Simulation summary

Boltzmann equation in PET-MAD, on a structure that the potential relaxed and DFT didn't gives Al<sub>5</sub>La<sub>3</sub>O<sub>12</sub> garnet (temperature: 600) a coherence fraction κ<sub>C</sub>/κ<sub>L</sub> at 600 K (MLIP, BTE) of 27.24 %, a fraction of the scattering of heat-carrying phonons arising from four-phonon (4ph) processes at 600 K in a Boltzmann transport calculation with a machine learning interatomic potential (MLIP) of 4.6 %, a mean free path above which phonons carry half of the heat at 600 K (Boltzmann transport, machine-learned potential) of 73.5 nm, an a-axis lattice thermal conductivity at 600 K (BTE, machine-learned potential) of 4.12 W/m-K, a κ<sub>ph</sub>,b (600 K, MLIP + BTE) of 4.12 W/m-K and a c-axis phonon thermal conductivity κ<sub>ph</sub> at T = 600 K (Boltzmann transport equation, MLFF) of 4.12 W/m-K.